First-principles data

Formula; Symmetry; Method; Result
MgPtY; Pnma; DFT-r2SCAN; "field gradient Vzz (Pt) -15.5 ×10²¹ V/m²; field gradient's asymmetry (Pt) 0.97"
Ir4PtTi5; P4/mmm; DFT-r2SCAN; "field gradient Vzz (Pt) -3.95 ×10²¹ V/m²; field gradient's asymmetry (Pt) 0.00"
AuNbZn4; P6/mmm; DFT-r2SCAN; "field gradient Vzz (Au) -27.5 ×10²¹ V/m²; field gradient's asymmetry (Au) 0.00"
SrCa2Al2; C2/m; DFT-r2SCAN; "field gradient Vzz (Sr) 6.09 ×10²¹ V/m²; field gradient's asymmetry (Sr) 0.46; quadrupole coupling size (Sr) 44.9 MHz; highest NQR line (Sr) 7.36 MHz; field gradient Vzz (Ca) 2.96 ×10²¹ V/m²; field gradient's asymmetry (Ca) 0.64"
Hg4Ra; I4/mmm; DFT-r2SCAN; "field gradient Vzz (Hg) 13.0 ×10²¹ V/m²; field gradient's asymmetry (Hg) 0.60; quadrupole coupling size (Hg) 122 MHz; highest NQR line (Hg) 64.6 MHz"
AsAu2Ca3; P-3m1; DFT-r2SCAN; "field gradient Vzz (Au) -1.36 ×10²¹ V/m²; field gradient's asymmetry (Au) 0.00; quadrupole coupling size (Au) 18.0 MHz; highest NQR line (Au) 9.01 MHz"
AuBa2Ir3Sn4; P-4m2; DFT-r2SCAN; "field gradient Vzz (Au) 15.2 ×10²¹ V/m²; field gradient's asymmetry (Au) 0.00"
Ga6IrMg2; P-3m1; DFT-r2SCAN; "field gradient Vzz (Ir) -12.6 ×10²¹ V/m²; field gradient's asymmetry (Ir) 0.00"
Bi2IrSc6; P-62m; DFT-r2SCAN; "field gradient Vzz (Ir) 20.7 ×10²¹ V/m²; field gradient's asymmetry (Ir) 0.00; quadrupole coupling size (Ir) 408 MHz; highest NQR line (Ir) 204 MHz; field gradient Vzz (Bi) -1.03 ×10²¹ V/m²"
AlIr2SrTi; I-4m2; DFT-r2SCAN; "field gradient Vzz (Ir) -20.9 ×10²¹ V/m²; field gradient's asymmetry (Ir) 0.90; quadrupole coupling size (Ir) 412 MHz; highest NQR line (Ir) 233 MHz"
La7YCo3; P3m1; DFT-r2SCAN; "field gradient Vzz (Y) 0.66 ×10²¹ V/m²; field gradient's asymmetry (Y) 0.00; field gradient Vzz (Co) -1.99 ×10²¹ V/m²; field gradient's asymmetry (Co) 0.17; quadrupole coupling size (Co) 20.2 MHz; highest NQR line (Co) 4.33 MHz"
CaPt2Zr; P4/mmm; DFT-r2SCAN; "field gradient Vzz (Pt) -10.5 ×10²¹ V/m²; field gradient's asymmetry (Pt) 0.00"
Au2HfPd2; C2/m; DFT-r2SCAN; "field gradient Vzz (Hf) -4.27 ×10²¹ V/m²; quadrupole coupling size (Hf) 348 MHz; highest NQR line (Hf) 72.4 MHz"
AlAuBa2Zn6; C2/m; DFT-r2SCAN; "field gradient Vzz (Au) 11.8 ×10²¹ V/m²; field gradient's asymmetry (Au) 0.81"
MnO6OsRa; C2; r2SCAN+U; "field gradient Vzz (Os) -19.3 ×10²¹ V/m²; field gradient's asymmetry (Os) 0.19; quadrupole coupling size (Os) 400 MHz; highest NQR line (Os) 201 MHz"
Ca2Ga4PtZn3; P-4m2; DFT-r2SCAN; "field gradient Vzz (Pt) -5.58 ×10²¹ V/m²; field gradient's asymmetry (Pt) 0.00"